crystal	space group	case	theory	remark	result
Nb6Mn5Ru	No. 71	neutral vacant Nb site (next to 7 Mn, 6 Nb and 1 Ru), supercell of 24 atoms	r2SCAN	-	mean radial displacement of the defect's first coordination shell (positive outward) -0.004 Å; largest host-atom relaxation distance 0.142 Å
Ti4MoCo3(110)	No. 123	film thickness 6.4 Å	PET-OMat-S (machine-learned potential)	-	specific surface energy 1.95 J/m^2
InGa3PAs3(11-20)	No. 160	film thickness 8.1 Å	SOGGA	doubtful: it includes the strain energy of another functional's geometry	specific surface energy 0.63 J/m^2
WC-type ruthenium monoboride	-	Mo dopant on a Ru site, on 1 of 18 sublattice sites	PET-OMAD-S (machine-learned potential)	-	substitution energy E_sub 0.60 eV
Cd3O2Cl2(010)	No. 14	film thickness 10.1 Å	SevenNet-0 (machine-learned potential)	-	specific surface energy 0.42 J/m^2
Ru2B3C	No. 42	-	MACE-MPA-0 (machine-learned potential)	-	formation energy -0.03 eV per atom
Ru2Rh	P-3m1	-	PBEsol	-	theoretical band gap 0.00 eV
VAgAl2	P4/mmm	neutral Al-on-Ag antisite, 32-atom cell, from the pure elements	AM05	doubtful: it includes the strain energy of another functional's geometry	ΔE_f 0.75 eV
Mn2Fe5(100)	No. 2	film thickness 8.7 Å	HSE12s	-	work function φ 3.94 eV
MgLaZnIn	No. 216	Hg dopant on a Zn site, on 1 of 8 sublattice sites	HSE06	-	substitution energy E_sub -0.44 eV
silver aluminate (AgAlO2)	No. 122	(110) face, film thickness 7.0 Å	HISS	-	theoretical minimum vertical band gap 3.735 eV
GaSF	-	2D sheet	BLYP	-	EA 4.26 eV
Zr4Ta2Si4C	No. 12	-	r2SCAN	-	volume 18.7 Å^3/atom
VSiSb	P4/nmm	Nb substituting for V, 1 in 8	MS1	-	substitution energy E_sub -0.25 eV
Ca3Mg2In2(010)	No. 71	film thickness 10.0 Å	mBEEF	-	theoretical band gap 0.00 eV
Co2Pd(10-10)	No. 189	film thickness 11.7 Å	HSE06	doubtful: the cells may be in different spin or electronic states, so their differences needn't come from the stated change	magnetization M 1.46 μB/atom